First-principles data

Within r2SCAN+rVV10, Fm-3m Pt(100) on I-42d MgSiAs2(001) (remark: this method failed a lab check: work of separation) is found to have a separation work of 3.85 J/m2.